DFT results

a CdSiN₂(112̄0) slab in No. 160 (6.3 Å thick) was studied in MACE-MPA-0+D3(BJ) (machine-learned potential), where its surface energy equals 0.86 J m⁻².
A Te-for-Sb substitution (next to 4 In) in ordered In₀.₅Ga₀.₅Sb in No. 160 (6.25% Te doping) was studied in DFT-PBE, where its a equals 4.557 Å, its c lattice constant equals 44.88 Å, its doped-site bond distance d_avg, averaged over the 4 nearest neighbours equals 2.957 Å and its atomic volume change ΔΩ/Ω0 equals 1.101 %.